Computed values

luzonite-type Ga3AlAs4, Bi on the Al site, an ordered alloy by DD-RSH-CAM -> distance from the Bi atom to its nearest neighbour, As (charge +2) 2.67 Å, displacement of the Bi atom from the lattice site (charge +2) 0.00 Å